Calculations on substitutional Ti on Al sites at the Σ3 (111)[1-10] STGB in CsCl-structured RuAl (1.62 solute atoms per nm²) with PBEsol + Landauer transport (remark: the same calculation in r2SCAN missed its lab check on pure metals' clean boundaries; the solute hardly binds there; the solute's site lies off the boundary plane; may not be converged) yield a segregation-induced change in GB specific resistance of -0.010 fΩ m², an areal resistance of 1.49 fΩ m², an average reflection probability R of 67.4 % and an area-normalized Landauer conductance of 0.4518 ×10¹⁵ S/m².